Calculated properties

crystal & space group & case & theory & result \\
\hline
V4AgGaC2 & P-6m2 & (11-20) surface, 7.2 Å film & WC & workfunction 3.52 eV \\
Hf2Zr2S3Se5 & P1 & neutral Zr interstitial, 48-atom cell, from the pure elements & r2SCAN+rVV10 & defect formation energy -1.79 eV \\
ScAgV$_{2}$O$_{7}$ & C2 & - & DD-RSH-CAM & theoretical widest gap in the density of states around E$_{F}$ 5.104 eV; theoretical occupied-unoccupied gap 5.104 eV \\
La$_{2}$YGaN & P4/mmm & - & HSE06 hybrid DFT & density of electronic states g(E) within roughly 0.4 eV on either side of the Fermi level 0.377 states/eV per atom \\